Computed values

HSE06+SOC run on Ge1−xSnx (x = 0.0625)/AlAs heterojunction, (110) orientation, at the in-plane lattice constant of Ge finished: hole barrier from Ge0.9375Sn0.0625 into AlAs = 1.40 eV, calculated band gap of Ge0.9375Sn0.0625 = 0.482 eV, calculated band gap of AlAs = 1.97 eV
HSE06+SOC run on GaAs1−xPx (x = 0.75)/Si1−xGex (x = 0.875) heterojunction, (110) orientation, at the in-plane lattice constant of GaAs0.25P0.75 finished: hole barrier from GaAs0.25P0.75 into Si0.125Ge0.875 = -1.01 eV, calculated band gap of GaAs0.25P0.75 = 2.09 eV, calculated band gap of Si0.125Ge0.875 = 0.561 eV
a dielectric-dependent hybrid+SOC run on β-Al0.25In0.25Ga1.5O3/β-Al0.5In0.25Ga1.25O3 heterojunction, (010) orientation, at the in-plane lattice constant of β-In0.25Ga1.75O3 (remark: this method failed a lab check: barrier for holes) finished: hole barrier from β-Al0.25In0.25Ga1.5O3 into β-Al0.5In0.25Ga1.25O3 = -0.0672 eV
a dielectric-dependent hybrid+SOC run on β-Al0.5Ga1.5O3/β-Al0.25In0.25Ga1.5O3 on β-Ga2O3(−201) (remark: this method failed a lab check: barrier for holes) finished: hole barrier from β-Al0.5Ga1.5O3 into β-Al0.25In0.25Ga1.5O3 = -0.101 eV